DFT results

Formula; Space group; Functional; Average volume per atom [Å3/atom]
Sc₄Se₃S₂; C2/m, monoclinic; r2SCAN+rVV10; 21
Zr2P3S; P4mm; r²SCAN; 17